| Formula | System | Method | Remark | Share of the CBM partial charge density in layer 5 from the bottom [%] | Share of the CBM partial charge density in layer 6 from the bottom [%] |
|---|---|---|---|---|---|
| a 6-layer stack of BN in Ab Bc Ca Bc Ca Bc stacking | sites lettered from the bottom, anions in capitals | HSE06 on r2SCAN+rVV10 geometries | not checked against measurements | 11 | 1 |